Compound, System, Theory, Remark, Transition level above valence band of GaAs (+1/-2) [eV]
V_Ga near the HfO₂/GaAs(110) interface, "3.3 Å into GaAs from interface 2, lower (110) face of GaAs against HfO₂, site bonded to 4 As", r2SCAN meta-GGA, one site in one model; the defect moves or rebonds away from this site; the same calculation in HSE06 missed its lab check, 0.16